Calculated properties

compound; symmetry; system; method; remark; result
theta-tantalum nitride; P-6m2; helium interstitial (He_i), in the most stable geometry along its diffusion pathway; r2SCAN; "a doubtful electronic state; not checked against measurements"; "lowest principal elastic dipole moment (positive sign: defect expands the lattice) 5.8 eV; second-largest principal component of the elastic dipole tensor (positive if the defect expands the lattice) 12.1 eV; largest principal value of the elastic dipole tensor (positive for lattice expansion) 12.1 eV"
zincblende indium phosphide; F-43m; hydrogen interstitial neighboring a silicon-on-indium substitution (H_i–Si_In), defect charge 0, point group C3v; r2SCAN; -; "defect bond length d_H-Si from a single-k-point calculation in the 64-site supercell 1.522 Å; total magnetic moment (spin contribution) 0 μ_B"
the aqueous conversion of [Mg(C3H3O4)(H2O)4]⁺ (octahedral, singlet, ligand bound by 2 carboxyl O, protonated at carboxyl O) to [Mg(C3H3O4)(H2O)5]⁺ (octahedral, singlet, ligand bound by 1 carboxyl O, protonated at carboxyl O); -; "balanced by liquid water; ligand, in any protonation state: malonate"; ωB97M-V/SMD//B3LYP-D4 with 12 explicit outer waters and a learned potential's vibrations; "not checked against measurements; unsure by about 10 kJ/mol"; change in standard Gibbs free energy at 25 °C 11.0 kJ mol⁻¹
C2H2(ads) → CHC(ads) + H(ads) over Si-precovered (14.4 per nm²) Ru/Si-terminated RuSi(110) of the CsCl type; -; in-plane cell area 0.97 nm²; RPBE//rev-vdW-DF2; "not checked against measurements; the surface itself rearranges; an adsorbed state may be short-lived"; ΔEr (each adsorbed species calculated separately) 0.83 eV
cubic ordered AlSb0.75As0.25; P-43m; lithium interstitial (Li_i), ordered alloy, elemental reference states for all atomic chemical potentials; HSE06; "a lower state may be missing; not checked against measurements"; "defect formation energy with EF halfway between the VBM and CBM -0.59 eV; defect charge state q (EF at midgap) 1 e; charge-state +1 formation energy (EF at the VB maximum) -1.30 eV"
amorphous InGaZnO4 (cooled at 3 K/ps); -; O atom (neighbours Zn at 2.00 Å (which has 5 O), Zn at 2.02 Å (5 O), Zn at 2.05 Å (4 O), In at 2.18 Å (5 O)), defect-free, quenched sample 5, 1 eV broadening, energy scale calibrated to ZnO's measured peak; r2SCAN with half a core hole; "such values missed their lab check; a learned potential made the glass"; "X-ray absorption onset E_onset at the O K edge (0.25 Mb criterion) 531.47 eV; normalized first moment of the O K-edge XAS spectrum over 528–548 eV 538.75 eV; energy of the 1st of 3 peaks in the oxygen K-edge X-ray absorption spectrum 533.8 eV; E_peak (O K-edge XAS, 2nd of 3 peaks) 538.2 eV; energy of the 3rd of 3 absorption maxima at the oxygen K edge 547.0 eV"
zincblende Si0.5Ge0.5; -; vacancy on the silicon sublattice neighboring a boron-on-silicon substitution (VSi–BSi), alloy with ordered site occupancy, spin-only moment 1 μ_B at charge state 0, 2 μ_B at charge state -1; HSE06 + one-dimensional multiphonon theory; "the spin is unsure; from an extrapolated curve; other routes probably dominate; such values missed their lab check badly, and real capture can be far faster"; "direct non-radiative multiphonon capture cross-section for electrons at 300 K, defect initially in charge state 0 4.6e-22 cm²; direct non-radiative multiphonon capture cross-section for electrons at 450 K, defect initially in charge state 0 5.9e-20 cm²; Cn (300 K, direct multiphonon capture, defect charge q = 0 before capture) 9.4e-15 cm³/s; apparent activation energy for thermally activated electron capture, from σn(T) near 300 K, capture at charge 0 0.35 eV"
hydroxylated monoclinic HfO2(-111), with 2.3 terminal OH and 2.3 bridging OH per nm², then modified (OH replaced by Br: 0.8 per nm²); -; recoil ejection of Br from the surface, kick along the outward normal to the Br atom, which has 3 Br-Hf bonds to the surface and is outermost, 1.31 nm² cell at 0 K, one trajectory after a recoil of 5.641 eV; r2SCAN molecular dynamics; -; "restoring force on Br at 14.8 fs 1.30 eV/Å; restoring force on Br at 29.8 fs 1.24 eV/Å; restoring force on Br at 44.8 fs 1.00 eV/Å; restoring force on Br at 61.3 fs 0.78 eV/Å; restoring force on Br at 79.3 fs 0.62 eV/Å"
Ru at the Rh(111)/TaN(0001) coincidence interface with N-terminated WC-type TaN; -; 1 solute per 1.00 nm², 16:13 surface unit cell match, twist angle 13.9°, TaN strain 1.5% and 1.5%; PBEsol; "the same calculation in r2SCAN missed its lab check; an idealized interface, with no sites tried inside the TaN; the fracture surfaces are metastable"; Rice-Wang embrittlement energy per solute atom, signed negative for embrittlers and positive for cohesion enhancers, solute ending up on the Rh fracture surface 0.00 eV
gaseous ZnCl2(PH3); -; name: dichloro(phosphine)zinc; binary-encounter-Bethe (BEB) theory on G0W0 levels//ωB97X-D3(BJ); not checked against measurements; electron energy at the ionization cross section maximum 71 eV
amorphous SiO2 with 4.1 F per nm²; -; "etch step (*O)2SiF2 + CF3(g) → (*O)SiF2• + *OCF3 (CF3• breaking the Si-O back bond, from the O side; once the site has reacted with 1 HF), at a site where one Si atom starts bonded to F at 1.56, F at 1.57, O at 1.60, O at 1.60 Å, 1.45 nm² cell"; ωB97M-V//r2SCAN+rVV10; "not checked against measurements; a structure isn't fully relaxed; one patch of a glass that a learned potential made; one site of one small amorphous model; the surface is metastable, as it has a lower form"; "E_ads of the reactant prior to reaction (more negative = stronger binding) -0.31 eV; reaction energy from the separated reactants to the product 0.98 eV"
one Ag atom adsorbed on the Cu(111) slab with an applied equibiaxial tensile strain of 3%; -; -; transition-state theory on PBEsol with r2SCAN+rVV10's prefactor; "not checked against measurements; only a scale, as the barrier is under 3 kT"; "site-to-site jump frequency per path along the easiest direction at 25 °C 1.7e+11 s⁻¹; site-to-site jump frequency per path along the easiest direction at 100 °C 2.5e+11 s⁻¹; site-to-site jump frequency per path along the easiest direction at 250 °C 4.1e+11 s⁻¹; site-to-site jump frequency per path along the easiest direction at 400 °C 5.3e+11 s⁻¹"
amorphous form of Ga2O3; -; "O atom (bonded to 3 Ga; 3.88 Å from the defect) at an O vacancy with one H 2.1 Å away (charge -1; as H on metal; the missing O was bonded to 3 Ga; the metals nearest to the vacant site are Ga at 1.4 Å, Ga at 1.6 Å, Ga at 2.2 Å, Ga at 3.2 Å and Ga at 3.6 Å)"; r2SCAN; "not checked against measurements; a learned potential made the glass; metals trap two of the electrons; without the cell's charged background, about 0.2 eV higher per unit of positive charge; with the core hole its sign may differ"; "O 1s binding energy shift without final-state effects, relative to the O average in the defect-free film 0.15 eV; initial-state chemical shift of the O 1s XPS binding energy from the same atom's defect-free value -0.12 eV"
HfF4 surface with (100) orientation; -; ligand transfer F* + WCl6 → Cl* + WFCl5, which hands Cl to a top Hf atom (originally bonded to 6 F), surface area of 1.52 nm² per cell; rev-vdW-DF2//r2SCAN+rVV10; not checked against measurements; "energy of the most strongly bound state found relative to the separated reactants -0.70 eV; ΔE_reaction, most strongly bound state found to noninteracting products 0.75 eV"
C; Fd-3m; Mg on C's site, net spin 1 μB at charge -1 and 0 μB at charge -2; HSE06; -; "mass-weighted lattice relaxation ΔQ between the -1 and -2 charge states 0.33 amu^½ Å; largest atom displacement on changing charge state, -1/-2 0.05 Å"
amorphous oxide with a metal composition of In:Ga:Zn = 2:3:1; -; "In atom (neighbours O at 2.09, 2.14, 2.15, 2.18, 2.41 and 2.48 Å; nearest metal Ga at 3.06 Å; 5.03 Å from the defect) at an O vacancy holding one H (charge 0; as H on metal; the missing O was bonded to 1 In, 1 Ga and 1 Zn; nearest metals Ga at 1.9 Å, Zn at 2.0 Å, In at 2.1 Å, In at 3.2 Å and In at 3.2 Å)"; LAK on r2SCAN geometries; "not checked against measurements; a learned potential made the glass; it may ionize in a larger cell; the isotropic part lacks core polarization; this form is never the stable one in HSE06"; "isotropic hyperfine interaction with the indium-115 nucleus 55.8 MHz; weakest principal hyperfine coupling to the indium-115 nucleus 55.2 MHz; principal ¹¹⁵In hyperfine coupling constant of intermediate magnitude 55.8 MHz; principal ¹¹⁵In hyperfine coupling constant of greatest magnitude 56.6 MHz"
a 3-atom Cu cluster on bare IrO2(110); -; lowest form found, unreacted with the surface; RPBE; "the same calculation in r2SCAN+rVV10 missed its lab check; may include a change of the surface itself; the thin slab distorts"; "binding energy per atom relative to isolated adatoms (positive = bound) 0.26 eV; dissociation energy for loss of one atom as an isolated adatom 0.11 eV"
stepped (000-1) surface of 4H-SiC (bilayer step height), all other surface sites capped by H; -; reaction H(g) + F* → HF(g) (abstraction by a radical) at a surface Si atom at a step's edge, with an H-terminated Si neighbour, 2.62 nm² supercell; r2SCAN+rVV10; not checked against measurements; "adsorption energy before reaction, E(adsorbed) − E(separated) -0.08 eV; reaction energy excluding product desorption (separated reactants to adsorbed products) 0.30 eV; product desorption energy 0.44 eV"
cubic cobalt disilicide (CoSi2); Fm-3m; random distribution of Pd on the Co sublattice, 9% of Co sites, equivalent to 2.9 per 100 total lattice sites, no thermal vibrations, isotropic average; r2SCAN + Kubo-Greenwood on PBEsol geometries; the extrapolation to zero broadening is over 20% unsure; "residual resistivity ρ0 7.6 μΩ-cm; residual resistivity per unit defect concentration 2.6 μΩ cm per % of sites"
SiH2I2 adsorbed on hydroxylated wurtzite ZnO(0001), with 5.6 bridging OH per nm²; -; coverage 0.92 per nm², intact; ωB97M-V//r2SCAN+rVV10; "not checked against measurements; the slab has an unscreened polarization field; at best metastable, as a reacted form is lower in r2SCAN+rVV10; a bond of the surface opens"; adsorption energy, defined as E(adsorbate/surface) − E(surface) − E(free adsorbate) -1.74 eV
added Mo atom in a-GeSe; -; q = +4, average of the lowest-energy sites of the cells; r2SCAN; "this method missed its lab check; a learned potential made the glass; charge or spin leaves the guest in some cells"; d_min(Mo–X), X = any neighbouring atom 2.55 Å
bare, unpassivated (-111) surface of the monoclinic polymorph of ZrO2; -; F atom (bonded to Zr of the surface) of reacted SiMe3F (split into C3H9Si (on O) and F (on Zr)), areal coverage of 0.75 per square nanometer; PBEsol ΔSCF on r2SCAN+rVV10 geometries; "its lab check passed, but had no case like this; other products may be lower"; F 1s binding energy (referenced to the vacuum level of the adsorbate-free surface, calibrated to one measured line) 689.02 eV
the gas-phase dissociation AsH2(hmds) → AsH(hmds) + H; -; hmds: bis(trimethylsilyl)amido; ωB97M-V//ωB97X-D3(BJ); not checked against measurements; bond cleavage energy at 0 K 2.83 eV
β-Si3N4 (0001) with surface densities of 6.0 nm⁻² for NH2 and 6.0 nm⁻² for NH; -; "C atom (in C4H12N2Si; bonded to 3 H and N; one of 3 alike) of the adsorbed product of the step N-SiH(NMe2)2* + H → N-SiH(NMe2)(NMeCH2)* + H2 (earlier: SiH(NMe2)3 binds at N-H and loses NMe2 as HNMe2), areal coverage of 0.67 per square nanometer"; HSE06 ΔSCF on r2SCAN+rVV10 geometries; "not checked against measurements; the product may have lower forms"; chemical shift ΔEb of the C 1s core level relative to C with 3 H and one N as bonded neighbours in an isolated HSi(NMe2)3 molecule -1.01 eV
a shorted capacitor of polar (Pca21) Hf0.5Zr0.5O2 (001) between Ti-ended TiN(111) electrodes; -; 8 cation planes thick, ordered alloy, rock-salt TiN strained to fit the film, abrupt single-domain model, polarization counted from cubic fluorite, with Al in place of the metal of the electrode's first plane at its top interface, polarized away from the top interface, at the interface that the polarization points toward; r2SCAN+rVV10; "not checked against measurements; the film became distorted at an interface; the film reconstructed here"; "areal density of contacts between oxygen in the film and titanium in the electrode 22.7 per nm²; shortest O(film)–Ti(electrode) distance 2.06 Å; mean interfacial bond length between film O and electrode Ti 2.16 Å; areal density of contacts between hafnium in the film and titanium in the electrode 12.6 per nm²; shortest Hf(film)–Ti(electrode) distance 2.89 Å; mean interfacial bond length between film Hf and electrode Ti 3.25 Å"
an adatom of Pt on free-standing monolayer 1T-PtS2; -; -; rev-vdW-DF2; not checked against measurements; "E_form (neutral, fcc Pt reference) 2.35 eV; defect formation energy in the neutral charge state, Pt-rich limit 2.35 eV; defect formation energy in the neutral charge state, S-rich limit 3.34 eV"
substitutional Al on Si sites at the MoSi2(110)/TaN(0001) interface (tetragonal MoSi2, Ta-terminated WC-type TaN); -; substitutional on Si (3.4 Å from the interface plane, one solute per 0.71 nm²), 4:9 commensurate cells, misorientation 0.1°, TaN strains 2.8% and 2.5%; r2SCAN; "not checked against measurements; an idealized interface, with no sites tried inside the TaN"; segregation energy relative to a substitutional site in bulk MoSi2 (negative = favorable segregation) -0.07 eV
diamond cubic Si; Fd-3m; Ga on Si's site next to interstitial Ni, charge 0, spin 1/2, about Cs symmetry, nucleus: Si with 4 Si at 2.34 to 2.36 Å, 4.47 Å from the atom with the most spin, mean of 2 alike; DD-PBE0 on HSE06 geometries; -; spin-up minus spin-down electron count in the atom's Voronoi cell 0.021 electrons
first transition state in the aqueous oxidation of the Si-Si bond of SiF3-SiH2CH3 (a cluster model of carbon-doped silicon) by H2O2; -; "3 further explicit waters, etchant at 1 mol/L, multistep oxidation; at this point: Si-O forms and H transfer"; ωB97M-V/SMD//B3LYP-D4; -; "Si(central)–Si(leaving) Wiberg index 0.88; IAO atomic charge at the Si centre 1.62 e; IAO atomic charge on the departing Si atom 0.54 e; Wiberg bond order (WBO) of the forming silicon–oxygen bond 0.42"
V_O defect in the vicinity of the interface between Al2O3 and the As-terminated (001) surface of In0.5Ga0.5As; -; 1.3 Å into the amorphous Al2O3 from interface 2, the lower As-terminated (001) face of In0.5Ga0.5As against Al2O3, at a site bonded to 3 Al; HSE06; "one site in one model; this method missed its lab check"; isotropic Al-27 hyperfine coupling constant of the atom with the largest spin density, charge state +1 404.7 MHz
diamond-cubic germanium; -; sulfur on a lattice site neighboring phosphorus on a lattice site (SGe–PGe), most favourable atomic arrangement for each defect charge; HSE06; -; "relaxation volume in charge state +1 with the Fermi level at the valence band maximum 0.4 Å³; relaxation volume in charge state +1 with the Fermi level at the conduction band minimum 8.5 Å³; dΔE_f/dε for (001) in-plane biaxial strain (positive in tension), q = +1, εF = 0 at the VBM -2 meV/%; minimum ∂E_form/∂ε over orientations, uniaxial tension along [110] with lateral relaxation, charge state +1, Fermi level at Ev -63 meV/%; max ∂E_form/∂ε for [110] uniaxial stress, tension positive, maximum taken over orientations, charge state q = +1, εF = VBM 60 meV/%"
amorphous Ga-Zn oxide (Ga:Zn = 2:1); -; O atom (bonded to 3 Ga at 1.87 to 1.94 Å), defect-free, quenched sample 6; LAK on r2SCAN geometries; "such values missed their lab check; a learned potential made the glass"; ¹⁷O quadrupolar coupling constant C_Q 5.89 MHz